Simulation summary

Formula  Case  Theory  Remark  Nearest Mo neighbour distance from the C solute [Å]  q_Bader of the C solute [e]  Voronoi polyhedral volume of the C solute atom [Å³]
carbon at the coincidence-lattice interface between Mo(110) and the N-terminated (0001̄) face of wurtzite-structure AlN  most favorable segregation site, 1 solute per 0.84 nm², supercell with 6:5 surface cells, rotation angle 19.5°, in-plane strains in AlN of 1.4% and -0.6%  r²SCAN  an idealized interface, with no sites tried inside the AlN  2.03  -1.37  12.6